wurtzite GaN (P63mc), Fe on Ga's site next to S on N's site, charge +1, spin 5/2, about C3v symmetry, nucleus: Fe with 3 N at 1.93 Å and 1 S at 2.29 Å, part of the defect and with the most spin by HSE06 hybrid DFT (remark: transition-metal guests' couplings missed their lab check; the orbital term is left out, and may be large) → isotropic hyperfine constant a of iron-57 -8.68 MHz, anisotropic ⁵⁷Fe hyperfine coupling constant b (A∥ = a + 2b) -0.20 MHz
β-gallia, Mg substituting for Ga complexed with Fe substituting for Ga (MgGa–FeGa), charge 0, spin 2, on the Ga site with 6 O at a mean 2.00 Å and the Ga site with 6 O at a mean 2.00 Å, about C1 symmetry, nucleus: Fe with 6 O at 1.79 to 2.10 Å, part of the defect and with the most spin by PBEsol on HSE06 geometries (remark: transition-metal guests' couplings missed their lab check; the orbital term is left out, and may be large) → isotropic hyperfine constant a of iron-57 -14.4 MHz, anisotropic ⁵⁷Fe hyperfine coupling constant b (A∥ = a + 2b) 3.66 MHz